Computed values

With LDA, we obtain for CrN (chromium(III) nitride) [I4/mmm] (uniaxial strain ε = -3% along [100]) a net moment of 0.00 μB per atom.

With mTASK, we obtain for CoOF (cobalt(III) oxyfluoride) [P4$_{1}$2$_{1}$2] (up-up-down-down spin configuration) a theoretical smallest direct gap of 0.567 eV.